BEEF-vdW predicts that a sodium dopant on a calcium site in inverse perovskite Ca3TlN (substitution level 1/24) (remark: doubtful) has an electronic DOS in a window of about ±0.4 eV centered on the Fermi energy of 0.665 states/eV per atom.